Calculated properties

PET-OMat-S (machine-learned potential) gives Ir2PtCoGe2Si6 [Pm, #6] a cell volume per atom of 15.7 Å^3/atom.
r2SCAN+D3(BJ) predicts that an iron substitutional on molybdenum (next to 5 S and 1 Te) in ordered W0.5Mo0.5S1.75Te0.25 [Pm, #6] (on 1 of 4 sublattice sites) has a net spin magnetic moment per cell of 2 Bohr magnetons and a largest atomic spin magnetic moment of 2.533 Bohr magnetons.
GGA-PBEsol predicts that LaUAs2 [P4/mmm] has a net spin moment of 0.61 μ_B/atom.
PBEsol+DMFT gives NiCo2Mn [P4/mmm, #123] a maximum PM-phase persistent d-shell moment of 2.481 Bohr magnetons and a highest instantaneous on-site magnetic moment of the d electrons of 2.984 Bohr magnetons.
r2SCAN+SOC gives RhWNb6 [I4/mmm, #139] (remark: doubtful: it includes the strain energy of another functional's geometry) a formation energy from the elements of -0.14 eV/atom.
PBEsol+DMFT predicts that a lead substitutional on indium (site 1 of 2) in MnIn2ZnO6 [R3, #146] (on 1 of 8 sublattice sites) has a maximum PM-phase persistent d-shell moment of 2.974 Bohr magnetons and a highest instantaneous on-site magnetic moment of the d electrons of 3.171 Bohr magnetons.
GGA-PBEsol gives a manganese substitutional on antimony in Y6Sb2As3Te [P-1, #2] (on 1 of 6 sublattice sites) (remark: doubtful: the result may have an error that comes from the set-up or the analysis) an average bond length at the dopant site (6 nearest neighbors) of 2.961 Å.
GGA-PBEsol gives the (100) surface plane of Ni6GeTe2 [I4mm, #107] (thickness t = 5.5 Å) a density of states N(E) averaged over approximately E_F ± 0.2 eV of 1.012 states/eV per atom.